Mo2AlC MAX phase (P63/mmc) was studied in PBEsol (remark: without LO-TO splitting), where its top optical phonon equals 675 cm⁻¹.

Cu7Ge (Fm-3m) was studied in PBEsol (remark: without LO-TO splitting), where its top optical phonon equals 251 cm⁻¹.